Computed values

orthorhombic SnCu₃ in Pmmn, #59 by BEEF-vdW → net magnetization 0.0 μB per atom
monoclinic SrP₃ in C2/m, #12 by DFT-HSE06 → net magnetization 0.0 μB per atom